DFT results

With DFT (r2SCAN), we obtain for an O atom (bonded to 3 In and 1 Zn; 3.50 Å from the defect) (the lower in coupling of 2 such) at an O vacancy (charge 0; the missing O was bonded to 2 In and 1 Ga; nearest metals Ga at 1.6 Å, In at 1.7 Å, In at 2.2 Å, Zn at 3.8 Å and In at 3.9 Å) in amorphous In-Ga-Zn oxide (In:Ga:Zn = 2:1:1) (remark: such values missed their lab check; a learned potential made the glass) a ¹⁷O C_Q of 2.14 MHz and a η (EFG) of 0.43. With r²SCAN on r²SCAN+rVV10 geometries, we obtain for a C atom (bonded to H, N and 2 C; one of 6 alike) of gaseous tris(N,N'-diisopropylformamidinato)yttrium (Y(iPr-fmd)3) (free gas-phase molecule) a ground-state Bader charge of C of 0.45 e and a final-state partial charge on C from Bader analysis, including the charge of the core hole of -0.70 e. Calculations on a top Al atom (originally bonded to 5 F) carrying 2 CO on α-AlF3(01-12), 5c site (surface unit cell of 1.92 nm²) with r²SCAN+rVV10 (remark: a state may be metastable) yield a net Bader charge on the Al atom of 2.63 e, a total ligand charge from Bader analysis of -0.01 e, an Al atom outward displacement of 0.26 Å, a shortest Al–surface bond length of 1.75 Å and a number of remaining Al–surface bonds of 4. Calculations on dichlorodimethylsilane adsorbed on clean (110) facet of W (1.13 nm² surface unit cell) with r²SCAN+rVV10 yield a molecular E_ads, negative for exothermic adsorption of -0.84 eV.